Al2TeSe (R3m); PBE+D3(BJ) (remark: doubtful); mean electron mass 0.39 electron masses